First-principles data

Crystal	Space group	System	Method	Result	lab value
α-quartz-type GaAsO4	P3_121	-	r2SCAN	density ρ 4.20 g cm⁻³; decomposition energy ΔE_d (compound minus competing phases) -60 meV per atom; E_coh per atom 4.50 eV/atom	density 4.2 g/cm³ (hexagonal, calculated from X-ray cell)
MgFe47Ge16	I4/mmm	-	r2SCAN	density ρ 7.98 g cm⁻³; decomposition energy ΔE_d (compound minus competing phases) 20 meV per atom; E_coh per atom 4.48 eV/atom; DOS at E_F 0.40 per eV per atom	-
tau-MnAl	-	-	r2SCAN	density ρ 4.90 g cm⁻³; E_coh per atom 3.73 eV/atom; DOS at E_F 0.362 per eV per atom	MnAl (τ (L1_0), P4/mmm): density 5.2 g/cm³
CoRh4	R-3m	-	r2SCAN	density ρ 11.76 g cm⁻³; decomposition energy ΔE_d (compound minus competing phases) 42 meV per atom; E_coh per atom 5.27 eV/atom; DOS at E_F 1.20 per eV per atom	-
Rb2Y2B2TeO10	P21/c	-	r2SCAN	density ρ 4.89 g cm⁻³; decomposition energy ΔE_d (compound minus competing phases) 16 meV per atom; E_coh per atom 5.71 eV/atom	-
YPd3S4	Pm-3n	-	r²SCAN+rVV10	density ρ 6.07 g cm⁻³; decomposition energy ΔE_d (compound minus competing phases) 3 meV per atom; E_coh per atom 4.80 eV/atom; DOS at E_F 0.43 per eV per atom	-
Ho3CuSi2	Pnma	-	r2SCAN	density ρ 7.82 g cm⁻³; decomposition energy ΔE_d (compound minus competing phases) -1 meV per atom; DOS at E_F 0.58 per eV per atom	-
Sr3PbNiO6	R-3c	-	r2SCAN	density ρ 6.72 g cm⁻³; decomposition energy ΔE_d (compound minus competing phases) 0 meV per atom; E_coh per atom 4.93 eV/atom	-
Ti(CO3)2	P2_1/c	-	r²SCAN+rVV10	density ρ 2.87 g cm⁻³; decomposition energy ΔE_d (compound minus competing phases) 41 meV per atom; E_coh per atom 6.17 eV/atom	-
SrLaMgNbO6	Pc	no spin	r2SCAN	density ρ 5.75 g cm⁻³; E_coh per atom 6.42 eV/atom	-
Ca3In2Br8	C2/m	-	r²SCAN+rVV10	density ρ 3.52 g cm⁻³; decomposition energy ΔE_d (compound minus competing phases) 40 meV per atom; E_coh per atom 3.61 eV/atom	-
CdSnBiAs	R3m	-	r²SCAN+rVV10	density ρ 6.48 g cm⁻³; decomposition energy ΔE_d (compound minus competing phases) 195 meV per atom; E_coh per atom 2.50 eV/atom; DOS at E_F 0.33 per eV per atom	-
NaNi2Al9	P6/mmm	-	r2SCAN	density ρ 3.08 g cm⁻³; decomposition energy ΔE_d (compound minus competing phases) -25 meV per atom; E_coh per atom 3.86 eV/atom; DOS at E_F 0.23 per eV per atom	-
La3GaO6	Cmc2_1	-	r2SCAN	density ρ 6.12 g cm⁻³; decomposition energy ΔE_d (compound minus competing phases) -6 meV per atom; E_coh per atom 6.51 eV/atom	-
MgPtO3	R3c	-	r2SCAN	density ρ 8.46 g cm⁻³; decomposition energy ΔE_d (compound minus competing phases) 21 meV per atom; E_coh per atom 4.76 eV/atom	-
ordered CuGaTe1.5Se0.5	C2	-	r²SCAN+rVV10	density ρ 5.93 g cm⁻³; decomposition energy ΔE_d (compound minus competing phases) 12 meV per atom; E_coh per atom 3.44 eV/atom	-
Sc4TeS2	R-3m	-	r2SCAN	density ρ 4.17 g cm⁻³; decomposition energy ΔE_d (compound minus competing phases) 65 meV per atom; E_coh per atom 5.02 eV/atom; DOS at E_F 0.40 per eV per atom	-
VNi	P4/mmm	-	r2SCAN	density ρ 7.82 g cm⁻³; decomposition energy ΔE_d (compound minus competing phases) 20 meV per atom; DOS at E_F 0.87 per eV per atom	-
RuGa2	Fm-3m	-	r²SCAN+rVV10	density ρ 8.11 g cm⁻³; E_coh per atom 4.38 eV/atom; DOS at E_F 0.42 per eV per atom	-
CsBiGeS4	P2_1/c	-	r²SCAN+rVV10	density ρ 4.55 g cm⁻³; decomposition energy ΔE_d (compound minus competing phases) -20 meV per atom; E_coh per atom 3.61 eV/atom	CsBiGeS4 (monoclinic): density 4.482 g/cm³ (153 K, calculated from X-ray cell)
ordered Mg0.5Cd0.5GeP2	I-4	-	r²SCAN+rVV10	density ρ 3.82 g cm⁻³; decomposition energy ΔE_d (compound minus competing phases) 4 meV per atom; E_coh per atom 3.46 eV/atom	-
SrPt3Cu2	P6/mmm	-	PBEsol	density ρ 12.97 g cm⁻³; decomposition energy ΔE_d (compound minus competing phases) -3 meV per atom; DOS at E_F 0.55 per eV per atom	-
CrB-type TiB	-	-	r2SCAN	density ρ 4.60 g cm⁻³; E_coh per atom 6.33 eV/atom; DOS at E_F 0.464 per eV per atom	TiB (Pnma): density 4.5 g/cm³, cohesive energy 279 kcal/mol (298 K)
Nb6Ni6Zn	R-3m	-	r2SCAN	density ρ 8.96 g cm⁻³; decomposition energy ΔE_d (compound minus competing phases) -4 meV per atom; E_coh per atom 5.46 eV/atom; DOS at E_F 0.89 per eV per atom	-
Pb8Ge7VF48	P-1	-	PBE0	density ρ 4.93 g cm⁻³; decomposition energy ΔE_d (compound minus competing phases) -1 meV per atom	-
RuCd3In8Sn4As16	I-4m2	-	r²SCAN+rVV10	density ρ 5.68 g cm⁻³; decomposition energy ΔE_d (compound minus competing phases) 76 meV per atom; E_coh per atom 3.17 eV/atom; DOS at E_F 0.11 per eV per atom	-
Ho2GaSe	Cmcm	-	r2SCAN	density ρ 8.57 g cm⁻³; decomposition energy ΔE_d (compound minus competing phases) -11 meV per atom; DOS at E_F 0.36 per eV per atom	-
CdAl2O4	R3m	-	r2SCAN	density ρ 5.05 g cm⁻³; E_coh per atom 5.44 eV/atom	-
Na2Mg5(PO4)4	P-1	-	r2SCAN	density ρ 3.01 g cm⁻³; decomposition energy ΔE_d (compound minus competing phases) -1 meV per atom; E_coh per atom 5.36 eV/atom	-
Ba2Sr5Ca5	C2/m	-	r2SCAN	density ρ 2.42 g cm⁻³; decomposition energy ΔE_d (compound minus competing phases) 42 meV per atom; E_coh per atom 1.92 eV/atom; DOS at E_F 1.40 per eV per atom	-
ScVO3	Pnma	-	r2SCAN	density ρ 4.66 g cm⁻³; decomposition energy ΔE_d (compound minus competing phases) 40 meV per atom; E_coh per atom 6.65 eV/atom	-
Pt2CuSn4	R-3m	-	r²SCAN+rVV10	density ρ 10.48 g cm⁻³; decomposition energy ΔE_d (compound minus competing phases) 220 meV per atom; E_coh per atom 4.49 eV/atom; DOS at E_F 0.44 per eV per atom	-